DFT results

nitrogen on the oxygen site near the interface of a-HfO2 on a-InGaZn4O7, 1.9 Å into the amorphous InGaZn4O7 from interface 2, at a site bonded to 1 Ga + 1 In + 2 Zn by TASK (remark: one site in one model; a metastable level in HSE06; a nearby site is lower; a lower state of another sort isn't counted; includes a wider rearrangement of the stack; not converged with the cell's size; the same calculation in HSE06 missed its lab check) → thermodynamic transition level ε(+5/+4) relative to the valence band maximum of amorphous InGaZn4O7 1.17 eV, thermodynamic transition level ε(+4/+3) relative to the valence band maximum of amorphous InGaZn4O7 1.02 eV
nitrogen on the oxygen site near the interface of a-Al2O3 on a-InGaZn4O7, 0.0 Å into the amorphous Al2O3 from interface 1, at a site bonded to 2 Al + 2 Zn by hybrid DFT (HSE06) (remark: one site in one model; includes a wider rearrangement of the stack; not converged with the cell's size; this method missed its lab check) → thermodynamic transition level ε(+2/+1) relative to the valence band maximum of amorphous InGaZn4O7 1.60 eV, (+2/+1) charge transition level below the CBM of amorphous InGaZn4O7 0.87 eV, thermodynamic transition level ε(+2/+1) relative to the valence band maximum of amorphous Al2O3 1.45 eV, (+2/+1) charge transition level below the CBM of amorphous Al2O3 3.98 eV